compound & system & method & remark & result \\
\hline
gas-phase BCl3 addition to Nb((CH3)3CN)(N(CH3)2)3 forming Nb(BCl2NC(CH3)3)(N(CH3)2)3Cl & - & ωB97X-D3(BJ) & - & transition-state entropy at 298 K and 1 bar (relative to the separated reactants, singlet path, step 2 of 2) -210.4 J/(mol K); zero-point contribution to the transition-state enthalpy (relative to the separated reactants, singlet path, step 2 of 2) 10.0 kJ/mol \\
reaction ReCl5(g) + Si2H6(g) → Re(SiH3)Cl4(g) + SiH3Cl(g) & - & ωB97X-D3(BJ) (ωB97X-V for some structures) & - & transition-state entropy at 298 K and 1 bar (relative to the separated reactants, triplet path) -171.6 J/(mol K); zero-point contribution to the transition-state enthalpy (relative to the separated reactants, triplet path) 5.0 kJ/mol \\
insertion channel of the gas-phase GeH2 + RhCl3 reaction leading to Rh(GeH2Cl)Cl2 & - & ωB97X-D3(BJ) & a ground state's spin is unsure & transition-state entropy at 298 K and 1 bar (relative to the separated reactants, singlet path, step 2 of 2) -166.0 J/(mol K); zero-point contribution to the transition-state enthalpy (relative to the separated reactants, singlet path, step 2 of 2) 15.0 kJ/mol \\
bimolecular oxidative-addition reaction between Rh(CH2CHCH2)(CO)2(g) and PH3(g) producing RhH(CH2CHCH2)(PH2)(CO)2(g) & - & ωB97X-D3(BJ) & - & transition-state entropy at 298 K and 1 bar (relative to the separated reactants, singlet path) -150.4 J/(mol K); zero-point contribution to the transition-state enthalpy (relative to the separated reactants, singlet path) 4.4 kJ/mol \\
gas-phase protolysis Co(EtCp)2 + HCl → Co(EtCp)Cl + EtCpH & EtCpH: 1-ethylcyclopentadiene & ωB97X-D3(BJ) & - & transition-state entropy at 298 K and 1 bar (relative to the separated reactants, doublet path, step 2 of 2) -153.8 J/(mol K); zero-point contribution to the transition-state enthalpy (relative to the separated reactants, doublet path, step 2 of 2) 15.9 kJ/mol \\
gas-phase addition MoO2(acac)2 + BCl3 → MoO(BCl2O)(acac)2Cl & acac: acetylacetonate & ωB97X-D3(BJ) & - & transition-state entropy at 298 K and 1 bar (relative to the separated reactants, singlet path, step 1 of 2) -192.8 J/(mol K); zero-point contribution to the transition-state enthalpy (relative to the separated reactants, singlet path, step 1 of 2) 3.8 kJ/mol \\
bimolecular gas-phase exchange Ta(CH3O)5 + SiH2Cl2 → Ta(CH3O)4Cl + SiH2ClOCH3 & - & ωB97X-D3(BJ) & - & transition-state entropy at 298 K and 1 bar (relative to the separated reactants, singlet path, step 2 of 2) -208.7 J/(mol K); zero-point contribution to the transition-state enthalpy (relative to the separated reactants, singlet path, step 2 of 2) 8.2 kJ/mol \\